Computed values

| compound | space group | method | me* [mₑ] |
|---|---|---|---|
| rubidium mercury selenide Rb2Hg3Se4 | Cm | r²SCAN+rVV10 | 0.17 |
| CsSn2Br5 | I4/mcm | r2SCAN meta-GGA | 0.46 |
| sodium magnesium cadmium phosphide NaMgCd3P3 | Cm | r2SCAN meta-GGA | 0.10 |
| zirconium selenide ZrSe2 | P-3m1 | r2SCAN meta-GGA | 0.49 |
| Th2SnN2S2 | R-3m | r2SCAN meta-GGA | 0.94 |
| TlSeH | I4/m | r2SCAN meta-GGA | 0.29 |
| potassium lithium antimonide KLi2Sb | Pmmn | r2SCAN meta-GGA | 0.33 |
| GeCN2 | R-3m | r²SCAN+D4 | 0.48 |